{"compound": "cubic perovskite cesium calcium chloride", "system": "+3% biaxial strain in (110), no Poisson relaxation", "method": "PBE", "energy relative to the unstrained cell [meV/atom]": 9.473, "mean in-plane stress, positive in tension [GPa]": 1.440}
{"compound": "monoclinic Cu2InGaO4", "space_group": "C2/m", "system": "ε_[001] = +1%, uniaxial", "method": "PET-OMAD-S (machine-learned potential)", "energy relative to the unstrained cell [meV/atom]": 0.644, "uniaxial stress, positive in tension [GPa]": 1.608}
{"compound": "tetragonal Fe3PtNi", "space_group": "P4mm", "system": "ε_[001] = +0.8%, uniaxial", "method": "PET-OMat-S (machine-learned potential)", "energy relative to the unstrained cell [meV/atom]": 0.210, "uniaxial stress, positive in tension [GPa]": 0.663}
{"compound": "orthorhombic Al2Se2ClBr", "space_group": "Pmm2", "system": "+2.4% biaxial strain in (001), no Poisson relaxation", "method": "PBEsol+D3(BJ)", "energy relative to the unstrained cell [meV/atom]": 10.09, "mean in-plane stress, positive in tension [GPa]": 3.260}
{"compound": "alpha-germanium nitride", "system": "ε_[0001] = +1.2%, uniaxial", "method": "SevenNet-0 (machine-learned potential)", "energy relative to the unstrained cell [meV/atom]": 1.313, "uniaxial stress, positive in tension [GPa]": 2.731}
{"compound": "rhombohedral ordered Ge0.7Si0.3", "space_group": "R3m", "system": "-3% isotropic strain within the (0001) plane", "method": "PET-MAD-S 1.6 (machine-learned potential)", "energy relative to the unstrained cell [meV/atom]": 21.84, "mean in-plane stress, positive in tension [GPa]": -5.604}
{"compound": "rhombohedral ordered Mg0.5Zn0.5O", "space_group": "R3m", "system": "+2.4% [11-20] uniaxial strain, lateral dimensions fixed", "method": "PBE", "energy relative to the unstrained cell [meV/atom]": 4.152, "uniaxial stress, positive in tension [GPa]": 4.694}
{"compound": "monoclinic Ni3Cu3Sn2", "space_group": "Pm", "system": "-3% [001] uniaxial strain, lateral dimensions fixed", "method": "MACE-MPA-0 (machine-learned potential)", "energy relative to the unstrained cell [meV/atom]": 8.380, "uniaxial stress, positive in tension [GPa]": -7.121}
{"compound": "stannite-type copper manganese tin sulfide", "system": "+1% isotropic strain within the (110) plane", "method": "MACE-MPA-0 (machine-learned potential)", "energy relative to the unstrained cell [meV/atom]": 1.344, "mean in-plane stress, positive in tension [GPa]": 1.036}
{"compound": "tetragonal SrMnCoAs2", "space_group": "I-4m2", "system": "-0.8% isotropic strain within the (001) plane", "method": "MACE-MPA-0 (machine-learned potential)", "energy relative to the unstrained cell [meV/atom]": 0.602, "mean in-plane stress, positive in tension [GPa]": -0.622}
{"compound": "tetrataenite (NiFe)", "system": "ε_[001] = +1%, uniaxial", "method": "MACE-MPA-0 (machine-learned potential)", "energy relative to the unstrained cell [meV/atom]": 0.803, "uniaxial stress, positive in tension [GPa]": 2.269}
{"compound": "monoclinic ordered Ge0.5625Si0.4375", "space_group": "Pm", "system": "+2.4% isotropic strain within the (100) plane", "method": "CHGNet 0.3.0 (machine-learned potential)", "energy relative to the unstrained cell [meV/atom]": 4.235, "mean in-plane stress, positive in tension [GPa]": 1.335}
{"compound": "orthorhombic Al2TaNbO8", "space_group": "Pnc2", "system": "+1.5% isotropic strain within the (100) plane", "method": "MACE-MPA-0 (machine-learned potential)", "energy relative to the unstrained cell [meV/atom]": 5.001, "mean in-plane stress, positive in tension [GPa]": 5.065}
{"compound": "Ru9Rh", "space_group": "P-6m2", "system": "-2% biaxial strain in the (0001) plane", "method": "GFN1-xTB (tight binding)", "energy relative to the unstrained cell [meV/atom]": 17.95, "mean in-plane stress, positive in tension [GPa]": -10.67}
{"compound": "monoclinic ordered Al0.25Ga0.75N", "space_group": "Cm", "system": "+1.5% shear, axes [001] and [010]", "method": "PET-MAD-S 1.6 (machine-learned potential)", "energy relative to the unstrained cell [meV/atom]": 0.908, "shear stress [GPa]": 1.747}
{"compound": "rhombohedral ordered Sn0.2Si0.8", "space_group": "R3m", "system": "-1.2% isotropic strain within the (0001) plane", "method": "SevenNet-0 (machine-learned potential)", "energy relative to the unstrained cell [meV/atom]": 2.605, "mean in-plane stress, positive in tension [GPa]": -1.541}
{"compound": "hexagonal RuIr", "space_group": "P-6m2", "system": "-2% isotropic strain within the (0001) plane", "method": "PET-OMat-S (machine-learned potential)", "energy relative to the unstrained cell [meV/atom]": 22.99, "mean in-plane stress, positive in tension [GPa]": -13.79}
{"compound": "orthorhombic GaInAsSb", "space_group": "Pmm2", "system": "+2.25% shear, axes [100] and [010]", "method": "PBE+D3", "energy relative to the unstrained cell [meV/atom]": 0.793, "shear stress [GPa]": 0.390}
{"compound": "WZ indium phosphide", "system": "-1% isotropic strain within the (0001) plane", "method": "PET-OMAD-S+D3(BJ) (machine-learned potential)", "energy relative to the unstrained cell [meV/atom]": 2.156, "mean in-plane stress, positive in tension [GPa]": -1.436}
{"compound": "MnFeCo", "space_group": "I4mm", "system": "-2% uniaxial strain along [100]", "method": "MEAM (force field)", "energy relative to the unstrained cell [meV/atom]": 0.691, "uniaxial stress, positive in tension [GPa]": -0.988}
{"compound": "orthorhombic ordered W0.75Mo0.25O3", "space_group": "Pmm2", "system": "ε_[010] = +1.6%, uniaxial", "method": "PBE", "energy relative to the unstrained cell [meV/atom]": 2.345, "uniaxial stress, positive in tension [GPa]": 3.364}
{"compound": "trigonal ZrSnSSe3", "space_group": "P3m1", "system": "-1% isotropic strain within the (0001) plane", "method": "CHGNet 0.3.0+D3(BJ) (machine-learned potential)", "energy relative to the unstrained cell [meV/atom]": 0.834, "mean in-plane stress, positive in tension [GPa]": -0.602}
{"compound": "orthorhombic ordered PtGe0.5Si0.5", "space_group": "Pmc21", "system": "+3% biaxial strain in (001), no Poisson relaxation", "method": "MACE-MPA-0 (machine-learned potential)", "energy relative to the unstrained cell [meV/atom]": 27.14, "mean in-plane stress, positive in tension [GPa]": 8.028}
{"compound": "orthorhombic PtNiSi2", "space_group": "Pmc21", "system": "+2% isotropic strain within the (010) plane", "method": "PET-OMat-S (machine-learned potential)", "energy relative to the unstrained cell [meV/atom]": 8.504, "mean in-plane stress, positive in tension [GPa]": 4.716}